First-principles data

[dielectric-dependent PBE0] Sc0.8Nb0.2O1.7 gate dielectric on 4H-SiC (remark: a learned potential made the glass): computed E_g,ins = 5.573 eV
[dielectric-dependent PBE0] Mg0.8Al0.2O0.67N0.29 gate dielectric on GaN (remark: a learned potential made the glass): computed E_g,ins = 3.861 eV
[dielectric-dependent PBE0] Nb0.8Y0.2O2.3 gate dielectric on 1L WSe2 (remark: a learned potential made the glass; this method failed its lab check): computed E_g,ins = 5.303 eV
[dielectric-dependent PBE0] Ti0.8Si0.2O1.71N0.19 gate dielectric on GaN (remark: a learned potential made the glass): computed E_g,ins = 4.663 eV